Relaxed structures from a DFT study of these cases:
- solid Y(C9H15O2)3(bipy) (C9H15O2 has SMILES CC(C)C(=O)C=C([O-])C(C)C); molecular crystal, hypothetical packing copied from the Er analogue
- gaseous Y(C9H15O2)3(bipy) (C9H15O2 has SMILES CC(C)C(=O)C=C([O-])C(C)C); hypothetical packing copied from the Er analogue

They can include metastable forms, forms that only their symmetry keeps from distorting, and reference structures, such as a clean host or a free molecule. Many lattices were held, and may come from another functional.

The crystal (YC37H53N2O6), relaxed in rev-vdW-DF2 with the lattice free:
{"group": "P-1", "cell": {"a": 12.942, "b": 16.796, "c": 17.304, "alpha": 91.29, "beta": 92.92, "gamma": 94.41}, "sites": [["C", "2i", 0.0067, 0.3108, 0.8269], ["C", "2i", 0.0106, 0.5672, 0.7601], ["C", "2i", 0.0111, 0.7185, 0.762], ["C", "2i", 0.0444, 0.3504, 0.8967], ["C", "2i", 0.0562, 0.6458, 0.7992], ["C", "2i", 0.0611, 0.8864, 0.0713], ["C", "2i", 0.0611, 0.952, 0.2012], ["C", "2i", 0.0652, 0.9204, 0.9321], ["C", "2i", 0.0713, 0.6374, 0.2958], ["C", "2i", 0.0738, 0.0857, 0.2697], ["C", "2i", 0.0926, 0.6638, 0.2135], ["C", "2i", 0.0952, 0.8596, 0.5604], ["C", "2i", 0.1105, 0.4452, 0.5049], ["C", "2i", 0.1108, 0.9312, 0.1341], ["C", "2i", 0.1126, 0.4489, 0.0352], ["C", "2i", 0.1185, 0.8759, 0.9976], ["C", "2i", 0.1206, 0.9617, 0.3405], ["C", "2i", 0.1206, 0.7874, 0.9755], ["C", "2i", 0.1212, 0.005, 0.2635], ["C", "2i", 0.1334, 0.3306, 0.9398], ["C", "2i", 0.1413, 0.7762, 0.4462], ["C", "2i", 0.144, 0.5168, 0.4715], ["C", "2i", 0.1467, 0.4301, 0.5798], ["C", "2i", 0.1694, 0.3751, 0.0159], ["C", "2i", 0.1732, 0.6533, 0.7918], ["C", "2i", 0.1762, 0.7341, 0.2161], ["C", "2i", 0.182, 0.8397, 0.5075], ["C", "2i", 0.1861, 0.2178, 0.5509], ["C", "2i", 0.2043, 0.0698, 0.5622], ["C", "2i", 0.2108, 0.5713, 0.5155], ["C", "2i", 0.2168, 0.4867, 0.6194], ["C", "2i", 0.2307, 0.1473, 0.0336], ["C", "2i", 0.2332, 0.9869, 0.7633], ["C", "2i", 0.2397, 0.6558, 0.8588], ["C", "2i", 0.2515, 0.398, 0.7327], ["C", "2i", 0.2545, 0.154, 0.5823], ["C", "2i", 0.2687, 0.4705, 0.695], ["C", "2i", 0.2725, 0.1639, 0.6701], ["C", "2i", 0.2731, 0.8111, 0.5558], ["C", "2i", 0.2802, 0.3303, 0.2328], ["C", "2i", 0.281, 0.9163, 0.7515], ["C", "2i", 0.2841, 0.1292, 0.1021], ["C", "2i", 0.2869, 0.3962, 0.0181], ["C", "2i", 0.2944, 0.389, 0.3024], ["C", "2i", 0.3018, 0.0022, 0.8896], ["C", "2i", 0.3025, 0.4757, 0.2753], ["C", "2i", 0.3031, 0.048, 0.964], ["C", "2i", 0.3121, 0.384, 0.7991], ["C", "2i", 0.343, 0.8888, 0.8119], ["C", "2i", 0.346, 0.6812, 0.8596], ["C", "2i", 0.3522, 0.069, 0.0997], ["C", "2i", 0.353, 0.9321, 0.8818], ["C", "2i", 0.3532, 0.1372, 0.3649], ["C", "2i", 0.3618, 0.0278, 0.0301], ["C", "2i", 0.3688, 0.8576, 0.5592], ["C", "2i", 0.3752, 0.1682, 0.7021], ["C", "2i", 0.3878, 0.4429, 0.8262], ["C", "2i", 0.3904, 0.3583, 0.4293], ["C", "2i", 0.3933, 0.3724, 0.3496], ["C", "2i", 0.3987, 0.514, 0.7867], ["C", "2i", 0.4031, 0.1834, 0.7809], ["C", "2i", 0.4049, 0.6926, 0.9387], ["C", "2i", 0.4252, 0.6104, 0.9712], ["C", "2i", 0.4443, 0.6984, 0.396], ["C", "2i", 0.451, 0.0958, 0.3877], ["C", "2i", 0.4524, 0.8457, 0.6121], ["C", "2i", 0.4539, 0.7233, 0.1587], ["C", "2i", 0.4567, 0.871, 0.1351], ["C", "2i", 0.4636, 0.0243, 0.3327], ["C", "2i", 0.4723, 0.3489, 0.5647], ["C", "2i", 0.4802, 0.3491, 0.4772], ["C", "2i", 0.4816, 0.8073, 0.1938], ["C", "2i", 0.4838, 0.4364, 0.594], ["C", "2i", 0.4947, 0.2542, 0.0655], ["H", "2i", 0.0012, 0.399, 0.9176], ["H", "2i", 0.0087, 0.9232, 0.7174], ["H", "2i", 0.0161, 0.5842, 0.2955], ["H", "2i", 0.0175, 0.101, 0.0747], ["H", "2i", 0.0287, 0.435, 0.0397], ["H", "2i", 0.0287, 0.7201, 0.7004], ["H", "2i", 0.0295, 0.8814, 0.5261], ["H", "2i", 0.0305, 0.5656, 0.6988], ["H", "2i", 0.0387, 0.6861, 0.3278], ["H", "2i", 0.04, 0.6453, 0.8612], ["H", "2i", 0.0401, 0.9455, 0.3557], ["H", "2i", 0.0409, 0.7596, 0.966], ["H", "2i", 0.0418, 0.5154, 0.7887], ["H", "2i", 0.0453, 0.7746, 0.7902], ["H", "2i", 0.0568, 0.4013, 0.4728], ["H", "2i", 0.0672, 0.8058, 0.5908], ["H", "2i", 0.0699, 0.9854, 0.9438], ["H", "2i", 0.0735, 0.2838, 0.2336], ["H", "2i", 0.0746, 0.4389, 0.2377], ["H", "2i", 0.0773, 0.7978, 0.4101], ["H", "2i", 0.0788, 0.118, 0.2152], ["H", "2i", 0.1011, 0.9096, 0.8768], ["H", "2i", 0.112, 0.7214, 0.4745], ["H", "2i", 0.112, 0.2145, 0.5797], ["H", "2i", 0.1141, 0.1237, 0.3164], ["H", "2i", 0.1181, 0.5307, 0.4127], ["H", "2i", 0.1198, 0.6133, 0.1801], ["H", "2i", 0.1218, 0.3744, 0.6068], ["H", "2i", 0.1222, 0.9061, 0.6042], ["H", "2i", 0.124, 0.4944, 0.9907], ["H", "2i", 0.1296, 0.0605, 0.5899], ["H", "2i", 0.1436, 0.4758, 0.0912], ["H", "2i", 0.1442, 0.6236, 0.3264], ["H", "2i", 0.1485, 0.7856, 0.2471], ["H", "2i", 0.1538, 0.3304, 0.0612], ["H", "2i", 0.1594, 0, 0.3875], ["H", "2i", 0.1597, 0.7542, 0.0214], ["H", "2i", 0.1608, 0.9064, 0.3368], ["H", "2i", 0.1619, 0.7808, 0.922], ["H", "2i", 0.1698, 0.2089, 0.488], ["H", "2i", 0.1777, 0.1948, 0.0315], ["H", "2i", 0.1831, 0.0109, 0.7182], ["H", "2i", 0.1892, 0.062, 0.4992], ["H", "2i", 0.191, 0.9547, 0.1287], ["H", "2i", 0.1927, 0.3516, 0.7108], ["H", "2i", 0.1944, 0.7533, 0.1575], ["H", "2i", 0.199, 0.9022, 0.0083], ["H", "2i", 0.2022, 0.0154, 0.2464], ["H", "2i", 0.2026, 0.7607, 0.4078], ["H", "2i", 0.2047, 0.6472, 0.9144], ["H", "2i", 0.2097, 0.8944, 0.4782], ["H", "2i", 0.2151, 0.345, 0.1934], ["H", "2i", 0.2247, 0.2781, 0.5613], ["H", "2i", 0.2276, 0.3802, 0.3395], ["H", "2i", 0.2345, 0.4872, 0.2374], ["H", "2i", 0.2383, 0.6288, 0.4929], ["H", "2i", 0.2481, 0.7171, 0.2462], ["H", "2i", 0.2547, 0.0233, 0.5817], ["H", "2i", 0.2647, 0.2684, 0.2517], ["H", "2i", 0.2703, 0.8836, 0.696], ["H", "2i", 0.2734, 0.1625, 0.1557], ["H", "2i", 0.284, 0.0951, 0.3671], ["H", "2i", 0.3007, 0.3278, 0.8292], ["H", "2i", 0.3054, 0.4421, 0.9754], ["H", "2i", 0.3074, 0.5189, 0.3245], ["H", "2i", 0.3152, 0.4203, 0.0758], ["H", "2i", 0.3162, 0.36, 0.4565], ["H", "2i", 0.3284, 0.3435, 0.0043], ["H", "2i", 0.3307, 0.161, 0.5561], ["H", "2i", 0.3442, 0.1892, 0.4034], ["H", "2i", 0.3516, 0.3331, 0.2006], ["H", "2i", 0.3529, 0.7211, 0.9781], ["H", "2i", 0.3531, 0.5714, 0.9722], ["H", "2i", 0.3578, 0.1595, 0.3056], ["H", "2i", 0.3665, 0.6697, 0.4048], ["H", "2i", 0.3726, 0.4871, 0.2423], ["H", "2i", 0.373, 0.8661, 0.1183], ["H", "2i", 0.3736, 0.7174, 0.1336], ["H", "2i", 0.3766, 0.909, 0.5217], ["H", "2i", 0.3823, 0.834, 0.8041], ["H", "2i", 0.3942, 0.9817, 0.3316], ["H", "2i", 0.3945, 0.3224, 0.578], ["H", "2i", 0.3971, 0.0538, 0.1518], ["H", "2i", 0.3991, 0.9105, 0.9304], ["H", "2i", 0.4135, 0.9797, 0.0277], ["H", "2i", 0.4217, 0.4711, 0.5696], ["H", "2i", 0.4362, 0.8159, 0.2453], ["H", "2i", 0.4375, 0.1641, 0.6624], ["H", "2i", 0.4379, 0.4342, 0.8775], ["H", "2i", 0.4417, 0.5346, 0.4229], ["H", "2i", 0.4425, 0.2805, 0.1057], ["H", "2i", 0.4453, 0.0732, 0.4471], ["H", "2i", 0.4464, 0.76, 0.4199], ["H", "2i", 0.4536, 0.246, 0.0082], ["H", "2i", 0.4551, 0.7007, 0.3334], ["H", "2i", 0.4574, 0.5618, 0.8048], ["H", "2i", 0.4597, 0.6171, 0.0307], ["H", "2i", 0.4617, 0.6769, 0.2022], ["H", "2i", 0.468, 0.0078, 0.6503], ["H", "2i", 0.4737, 0.0453, 0.2734], ["H", "2i", 0.4781, 0.9316, 0.1596], ["H", "2i", 0.4801, 0.5804, 0.9359], ["H", "2i", 0.4827, 0.4398, 0.6576], ["H", "2i", 0.4906, 0.8051, 0.9128], ["H", "2i", 0.4931, 0.2876, 0.8874], ["H", "2i", 0.4994, 0.1369, 0.9172], ["N", "2i", 0.2403, 0.1085, 0.9661], ["N", "2i", 0.2432, 0.0291, 0.8303], ["N", "2i", 0.2466, 0.557, 0.5876], ["N", "2i", 0.3406, 0.528, 0.723], ["O", "2i", 0.032, 0.1452, 0.9296], ["O", "2i", 0.0332, 0.0697, 0.7858], ["O", "2i", 0.0492, 0.2539, 0.7939], ["O", "2i", 0.189, 0.2742, 0.9203], ["O", "2i", 0.192, 0.1667, 0.7096], ["O", "2i", 0.2033, 0.6604, 0.7231], ["O", "2i", 0.2558, 0.7466, 0.5925], ["O", "2i", 0.339, 0.1917, 0.834], ["O", "2i", 0.396, 0.6965, 0.7991], ["O", "2i", 0.4289, 0.6543, 0.5474], ["O", "2i", 0.4511, 0.7917, 0.663], ["O", "2i", 0.4755, 0.3738, 0.3116], ["Y", "2i", 0.1587, 0.1616, 0.8405], ["Y", "2i", 0.3603, 0.6672, 0.6666]]}

A free molecule (37 C, 53 H, 2 N, 6 O and 1 Y atoms), relaxed in rev-vdW-DF2:
99
pbc="F F F"
H -0.535 3.797 5.413
H 4.787 4.494 0.937
H -2.365 2.224 4.678
H 4.715 2.973 -1.074
H 1.454 4.088 3.958
H 2.94 4.383 2.591
H 0.302 -2.256 4.357
H 1.057 -2.887 -3.471
H -2.844 2.157 -3.11
H -2.073 1 2.497
H 2.766 1.394 -1.301
H -2.81 -3.149 1.266
H -3.401 -4.193 2.594
H -1.709 -4.317 2.038
H -4.182 -2.15 3.894
H -3.609 -1.072 2.591
H -3.046 -0.828 4.271
H 4.027 -1.224 2.088
H 3.578 -2.83 2.716
H 4.757 -1.827 3.606
H 2.264 0.76 4.798
H 3.282 0.896 3.336
H 3.98 0.268 4.856
H -3.175 -2.346 -4.411
H -1.702 -1.363 -4.631
H -2.785 -1.034 -3.256
H -3.308 -4.082 -2.57
H -2.984 -2.813 -1.349
H -1.968 -4.273 -1.405
H 3.675 -3.621 -1.28
H 3.98 -2.108 -0.384
H 5.168 -2.694 -1.587
H 3.17 -3.514 -3.816
H 4.602 -2.506 -4.099
H 2.997 -1.928 -4.614
H 0.053 0.377 -4.787
H 1.465 1.089 -3.977
H 0.969 1.686 -5.589
H -0.158 4.456 -3.277
H 0.859 4.072 -4.693
H 1.34 3.512 -3.066
H -4.103 2.121 1.214
H -5.656 2.538 0.436
H -4.196 3.51 0.102
H -4.259 -0.299 0.261
H -4.563 -0.531 -1.477
H -5.844 0.156 -0.439
H -1.829 -3.015 4.181
H 2.482 -1.745 4.699
H -1.091 -3.573 -3.655
H 3.824 -0.803 -2.498
H -1.167 2.569 -4.583
H -4.678 1.946 -1.804
O -1.15 -1.141 1.58
O 1.531 -0.471 1.834
O -0.896 -1.325 -1.289
O 1.809 -0.773 -1.011
O 0.127 1.489 -1.775
O -2.035 1.102 -0.062
C -0.459 3.248 4.473
C 3.963 3.792 0.792
C -1.471 2.378 4.072
C 3.927 2.955 -0.32
C 0.656 3.411 3.656
C 2.929 3.727 1.721
C 0.257 -1.72 3.407
C 0.852 -2.217 -2.637
C -2.161 1.831 -2.323
C -1.316 1.694 2.868
C 2.849 2.08 -0.456
C 0.738 2.692 2.456
C 1.881 2.818 1.518
C -0.954 -1.744 2.689
C 1.431 -1.093 2.943
C -0.495 -2.072 -2.241
C 1.928 -1.569 -2.009
C -0.78 1.855 -2.597
C -2.713 1.483 -1.075
N -0.239 1.839 2.084
N 1.855 2.01 0.438
C -2.538 -3.617 2.224
C -3.313 -1.588 3.518
C 3.833 -1.799 3.007
C 3.076 0.281 4.227
C -2.357 -1.834 -3.881
C -2.516 -3.545 -2.024
C 4.095 -2.604 -1.358
C 3.536 -2.475 -3.825
C 0.6 1.318 -4.619
C 0.481 3.685 -3.734
C -4.566 2.489 0.286
C -4.758 0.134 -0.621
C -2.138 -2.535 3.237
C 2.694 -1.143 3.798
C -1.579 -2.828 -3.002
C 3.368 -1.812 -2.459
C -0.288 2.372 -3.945
C -4.224 1.551 -0.879
Y 0.072 0.184 0.138

A free molecule (37 C, 53 H, 2 N, 6 O and 1 Y atoms), relaxed in rev-vdW-DF2:
99
pbc="F F F"
H 0.933 -3.372 -5.552
H -5.336 -0.867 -3.723
H 2.851 -2.659 -4.076
H -5.368 0.535 -1.626
H -1.36 -2.605 -4.995
H -3.179 -1.823 -4.495
H 1.335 -4.662 0.507
H -1.072 1.681 4.263
H 1.389 4.429 -1.09
H 2.34 -1.205 -2.085
H -3.198 0.884 -0.399
H 3.707 -1.206 2.086
H 4.835 -2.542 2.469
H 3.137 -2.614 3.016
H 5.407 -2.81 0.005
H 4.296 -1.478 -0.42
H 4.119 -3.079 -1.199
H -2.988 -3.483 0.816
H -2.063 -4.404 2.028
H -3.154 -5.263 0.906
H -1.045 -4.731 -2.192
H -2.413 -3.705 -1.679
H -2.54 -5.484 -1.57
H 2.451 4.227 3.466
H 0.762 4.242 2.891
H 2.032 3.511 1.88
H 3.52 2.082 4.282
H 3.192 1.313 2.7
H 2.631 0.535 4.2
H -4.392 0.18 1.505
H -4.267 1.848 2.132
H -5.313 0.66 2.954
H -2.496 -1.465 4.331
H -3.26 -1.755 2.746
H -4.27 -1.346 4.165
H -1.311 4.411 1.602
H -2.61 3.486 0.82
H -2.678 5.274 0.84
H -1.713 4.5 -2.732
H -2.919 5.316 -1.699
H -2.85 3.532 -1.758
H 3.631 0.961 -2.903
H 4.794 2.283 -3.206
H 3.104 2.43 -3.764
H 4.055 2.655 0.479
H 5.342 2.357 -0.723
H 4.139 1.083 -0.349
H 3.468 -4.078 1.004
H -0.745 -5.494 0.188
H 1.044 2.444 4.593
H -3.192 0.938 4.233
H -0.634 5.347 -0.634
H 3.474 3.78 -1.676
O 1.749 -1.366 0.352
O -0.864 -2.229 -0.043
O 0.864 1.058 1.635
O -1.733 0.058 1.434
O -0.907 2.084 -0.559
O 1.627 1.114 -1.208
C 0.765 -2.74 -4.679
C -4.422 -0.685 -3.155
C 1.826 -2.349 -3.866
C -4.444 0.089 -1.998
C -0.521 -2.309 -4.365
C -3.213 -1.224 -3.585
C 1.016 -3.628 0.366
C -0.843 1.284 3.273
C 1.02 3.406 -1
C 1.551 -1.547 -2.759
C -3.247 0.288 -1.311
C -0.718 -1.502 -3.237
C -2.05 -0.982 -2.84
C 1.98 -2.613 0.509
C -0.348 -3.386 0.103
C 0.456 1.488 2.764
C -1.853 0.573 2.6
C -0.345 3.222 -0.709
C 1.924 2.356 -1.253
N 0.315 -1.14 -2.447
N -2.084 -0.238 -1.715
C 3.798 -2.297 2.193
C 4.365 -2.565 -0.255
C -2.446 -4.424 0.996
C -1.856 -4.628 -1.453
C 1.691 3.65 2.917
C 2.782 1.506 3.702
C -4.359 0.789 2.421
C -3.311 -1.146 3.662
C -2.008 4.405 0.75
C -2.242 4.45 -1.768
C 3.747 2.055 -2.952
C 4.284 2.167 -0.481
C 3.414 -2.984 0.875
C -1.307 -4.567 -0.021
C 1.465 2.284 3.585
C -3.187 0.343 3.304
C -1.258 4.438 -0.588
C 3.372 2.683 -1.604
Y -0.065 -0.036 -0.151
